Calculated properties

VZn3 (space group P4/mmm); DFT-r2SCAN; mean atoms-in-molecules (AIM) basin volume for V 11.7 Å^3; mean atoms-in-molecules (AIM) basin volume for Zn 14.6 Å^3
cubic FeIrPuU (space group F-43m); DFT-r2SCAN; total magnetic moment per atom 0.82 μ_B/atom
P3N3Br3F3 (space group Cmc21); r2SCAN+rVV10 shifted to the HSE06 gap; direct absorption onset at α = 1 μm⁻¹ 6.29 eV; calculated onset–gap separation (E_onset − E_gap) 0.35 eV; direct absorption onset at α = 10 μm⁻¹ 6.74 eV; optical absorption coefficient for vertical transitions at a wavelength of 589 nm 0.00 per μm; ideal solar conversion efficiency of a 0.5 micron thick PV cell without phonon-assisted absorption 0.0 %
monoclinic Ga2La8Ni (space group C2/m); DFT-r2SCAN; n(Ga 4s) per atom summed over filled states 1.2; occupied Ga 4s band centre relative to E_F -5.87 eV; n(Ga 4p) per atom summed over filled states 2.1; occupied Ga 4p band centre relative to E_F -1.40 eV
orthorhombic Ag2Ga9Y3 (space group Immm); DFT-r2SCAN; n(Ga 4p) per atom summed over filled states 2.2; occupied Ga 4p band centre relative to E_F -3.70 eV
tetragonal FrLiMgPo2 (space group I-4m2); r2SCAN+rVV10; in-plane (ab) hole effective mass 1.8 m_0; effective mass of holes in the c direction 1.2 m_0
rhombohedral Ir2Ti3V3 (space group R32), Mössbauer hyperfine parameters of 193Ir; DFT-r2SCAN; Ir Mössbauer isomer shift with respect to iridium metal 2.18 mm/s
tetragonal Ca2NiRh3Sb4 (space group P-4m2); DFT-r2SCAN; average Bader charge of Ca 1.45 e; average Bader charge of Ni -0.23 e; average Bader charge of Rh -0.89 e; average Bader charge of Sb 0.00 e